formula & space group & method & remark & result \\
\hline
Bi$_2$IrTi$_4$ & I4/mcm & r²SCAN & - & Drude plasma energy ħΩ_p 1.57 eV; RMS Fermi velocity 2.30 ×10⁵ m/s; figure of merit ρ$_{0λ}$ 48.3 ×10⁻¹⁶ Ω m²; plasma frequency along the direction where it is lowest 0.98 eV; ω$_p$,max 2.33 eV; electrical resistivity times electron mean free path (ρ·λ) for transport along the best axis 21.3 ×10⁻¹⁶ Ω m² \\
Ti3Mn & P4/mmm & r²SCAN & With all its spins parallel, the crystal lies 32 meV per spin above this order in r2SCAN, which is far less than in the model. So its spins don't follow the model, and none of these values can be relied on & paramagnetic Curie–Weiss temperature -259 K \\
GeIrSc & P$\bar{6}$2m & r²SCAN & - & real part of the dielectric function at 633 nm 3.4; ε$_2$ at 633 nm 16 \\
AlMo$_2$Ti & F$\bar{4}$3m & r²SCAN & - & mean Bader charge on titanium atoms 1.20 e; mean Bader charge on molybdenum atoms -0.79 e; mean Bader charge on aluminum atoms 0.38 e \\
KAcHfO4 & I4mm & r²SCAN & - & electron effective mass m$_n$* (density of states) 1.8 m0; N$_c$ at 300 K 5.8e+19 cm^-3; energy of the next conduction band above the lowest one 0.00 eV; effective hole mass 3.1 m0; density of states effective mass of holes 8.5 m0; valence-band effective DOS at 300 K 6.2e+20 cm^-3 \\
Eu$_2$NiO$_4$ & I4/mmm & HSE06 & - & maximum absolute site-projected moment within Eu spheres 6.03 μ_B; maximum absolute site-projected moment within Ni spheres 1.47 μ_B; maximum absolute site-projected moment within O spheres 0.11 μ_B \\
YMnInS3 & Pnma & r2SCAN+rVV10 shifted to the HSE06 gap & - & static refractive index n(0) 2.61; electronic contribution to the dielectric constant 6.81; refractive index n (λ = 589 nm) 2.89; optical anisotropy Δn in the long-wavelength limit 0.025; 589 nm birefringence 0.027; direct absorption edge (α = 1 μm⁻¹) 2.56 eV \\
IrLa$_2$Sn$_8$ & P4/mmm & r²SCAN & - & Sn 5s PDOS per atom integrated over occupied states 1.5; occupied Sn 5s band centre relative to E$_F$ -7.33 eV; Sn 5p PDOS per atom integrated over occupied states 2.4; occupied Sn 5p band centre relative to E$_F$ -3.24 eV \\